Task: estimate the AM05 result for a neutral Ni monovacancy (VNi) (next to 3 Mo, 2 Ni and 5 Si) in MoNi2Si3 (space group Pmc21) (24-atom cell, chemical potentials of the pure elements) (remark: doubtful: it includes the strain energy of another functional's geometry).
Answer: energy of formation 2.2 eV

Q: What does HSE06 give for a neutral Hg monovacancy (VHg) (site 4 of 4) in Hg7ZnTe8 (space group Amm2) (32-atom cell, chemical potentials of the pure elements) (remark: doubtful: it includes the strain energy of another functional's geometry)?
A: The energy of formation is 2.1 eV.

Q: What does HSE06 give for a neutral Hf vacancy (13-fold site) in Hf6RuAl2 (space group P-62m) (27-atom cell, from the pure elements) (remark: doubtful: it includes the strain energy of another functional's geometry)?
A: The energy of formation is 3.2 eV.

Task: estimate the r2SCAN result for a neutral S monovacancy (VS) (site 4 of 4) in Mg2Zn3S4Se (space group Imm2) (30-atom cell, chemical potentials of the pure elements).
Answer: energy of formation 4.2 eV

Q: What does r2SCAN+D3(BJ)-ATM give for a neutral N monovacancy (VN) (site 3 of 7) in Sc4Al3N7 (space group Cm) (42-atom cell, chemical potentials of the pure elements)?
A: The energy of formation is 4.1 eV.

Task: estimate the BEEF-vdW result for a neutral I monovacancy (VI) in Ag4Br3I (space group I-42m) (32-atom cell, chemical potentials of the pure elements) (remark: doubtful: the cell, or its vacuum, may be too small for this result).
Answer: energy of formation 2.7 eV

Q: What does r2SCAN+D3(BJ) give for a neutral Ar interstitial defect (Ar_i) in CsSrN9 (space group C2/c) (44-atom cell, chemical potentials of the pure elements) (remark: doubtful: it includes the strain energy of another functional's geometry)?
A: The energy of formation is 1.2 eV.

Q: What does MACE-MPA-0 (machine-learned potential) give for a neutral La monovacancy (VLa) in La6In2NO (space group Fm-3m) (40-atom cell, chemical potentials of the pure elements)?
A: The energy of formation is 1.5 eV.